SrFe2SiP (space group I4mm), in the unit cell of CaFe2SiP by r²SCAN+rVV10 => average DOS within approximately ±0.2 eV of the Fermi level 0.636 states/eV per atom
indium tin antimonide (InSnSb) (space group P63mc), uniaxial strain ε = +2.4% along [0001] by DFT (LDA) => average DOS within approximately ±0.2 eV of the Fermi level 0.443 states/eV per atom
AuAg2Zn (space group I4/mmm) by hybrid DFT (HSE06) => average DOS within approximately ±0.2 eV of the Fermi level 0.235 states/eV per atom, Fermi-surface average of vF 14.86 10⁵ m/s
sodium selenide (Na2Se5) (space group C2/m) by DFT (LDA) => calculated bandgap energy 0.21 eV